Calculated properties

parallel bilayer of WSi2N4 with its upper layer shifted 5/12 of the cell's long diagonal from AbBcBbA AbBcBbA stacking, at -4% biaxial strain, sites lettered from the bottom, anions in capitals, AbBcBbA BcCaCcB is at 1/3; r²SCAN+rVV10 (remark: not checked against measurements); energy relative to AbBcBbA BcCaCcB stacking 5.19 meV per unit cell; van der Waals gap (distance between facing atomic planes) 3.023 Å; potential step ΔV (upper minus lower vacuum) 56.8 mV